hexagonal LaPt₃Al₂ in P6/mmm, #191
functional: HSE06 hybrid DFT
average DOS within approximately ±0.2 eV of the Fermi level: 0.298 states/eV per atom

orthorhombic TiIrAl₄ in Cmmm, #65
functional: HSE06 hybrid DFT
average DOS within approximately ±0.2 eV of the Fermi level: 0.242 states/eV per atom

tetragonal La₂InGa in P4/mmm, #123
functional: DFT (PBEsol)
average DOS within approximately ±0.2 eV of the Fermi level: 0.640 states/eV per atom
⟨vF⟩: 3.100 10⁵ m/s
G_VRH: 23.74 GPa
Hill Young's modulus EH: 62.40 GPa
single-crystal elastic constant C11: 71.84 GPa
single-crystal elastic constant C12: 45.41 GPa

MoWGe2Si2 in Cmmm
functional: WC
average DOS within approximately ±0.2 eV of the Fermi level: 0.155 states/eV per atom

tetragonal HfNi₆Al in P4/mmm, #123
functional: r2SCAN+SOC
average DOS within approximately ±0.2 eV of the Fermi level: 0.723 states/eV per atom

cubic CaInF₆ in Fm3̄m, #225
functional: DFT-LDA
average DOS within approximately ±0.2 eV of the Fermi level: 1.673 states/eV per atom
G_VRH: 13.84 GPa
Hill Young's modulus EH: 38.60 GPa
single-crystal elastic constant C11: 147.0 GPa
single-crystal elastic constant C12: 17.72 GPa
single-crystal elastic constant C44: 0.82 GPa

tetragonal TaCu₂ in I4/mmm, #139
functional: HSE06 hybrid DFT
average DOS within approximately ±0.2 eV of the Fermi level: 0.698 states/eV per atom
⟨vF⟩: 5.812 10⁵ m/s

cubic HfIr₇ in Fm3̄m, #225
functional: HSE06 hybrid DFT
average DOS within approximately ±0.2 eV of the Fermi level: 0.712 states/eV per atom

MoSi in P213, on the lattice of VSi
functional: PBEsol+SOC
average DOS within approximately ±0.2 eV of the Fermi level: 0.610 states/eV per atom

cubic MgSc₃C in Pm3̄m, #221
functional: LAK
average DOS within approximately ±0.2 eV of the Fermi level: 0.836 states/eV per atom

Zr2SSe2Te in Cm, -1.5% uniaxial strain along [010]
functional: HSE06+D3(BJ)
average DOS within approximately ±0.2 eV of the Fermi level: 0.062 states/eV per atom
strain energy Es: 1.936 meV per atom
σ (uniaxial, tension positive): -1.627 GPa

vacancy-ordered double perovskite Rb2WCl6 in Fm-3m
functional: WC
average DOS within approximately ±0.2 eV of the Fermi level: 1.236 states/eV per atom

hexagonal VNiC in P6̄2m, #189
functional: r2SCAN+rVV10
average DOS within approximately ±0.2 eV of the Fermi level: 0.555 states/eV per atom
spin polarization P close to the Fermi level: 33.52 %
maximum spin magnetic moment on a single atom: 0.413 Bohr magnetons

trigonal HfZrSe₂Te₂ in P3̄m1, #164, +1% equibiaxial strain in (0001), other strain components zero
functional: vdW-DF3-opt1
average DOS within approximately ±0.2 eV of the Fermi level: 0.256 states/eV per atom
strain energy Es: 1.605 meV per atom
avg. in-plane stress (+ = tension): 1.051 GPa

tetragonal ScPt₅Si in P4/mmm, #123
functional: MS-PBEl
average DOS within approximately ±0.2 eV of the Fermi level: 0.374 states/eV per atom

tetragonal Pt₂Pd₃ in I4/mmm, #139
functional: DFT-LDA
average DOS within approximately ±0.2 eV of the Fermi level: 1.957 states/eV per atom